the gas-phase dissociative electron attachment e⁻ + As(iPr)Cl2 → AsCl2⁻ + iPr by PBE0-D3(BJ)//ωB97X-D3(BJ) (remark: not checked against measurements; a ground state's spin is unsure) → Eth (thermochemical, 0 K) 0.75 eV
dissociative ionization of gaseous SeF3 into SeF2 + F⁺ + 2 e⁻ by electron impact by ωB97M-V//ωB97X-D3(BJ) (remark: not checked against measurements) → Eth (thermochemical, 0 K) 20.09 eV
the gas-phase dissociative electron attachment e⁻ + HfCl(NH2) → Hf(NH2) + Cl⁻ by ωB97M-V//ωB97X-D3(BJ) (remark: not checked against measurements; the spin-orbit correction may lower a closed shell slightly too much) → Eth (thermochemical, 0 K) 1.63 eV
Cl-loss channel forming TaFCl3⁻ in DEA to gaseous TaFCl4 by r²SCAN-D4//ωB97X-D3(BJ) (remark: not checked against measurements) → Eth (thermochemical, 0 K) 2.22 eV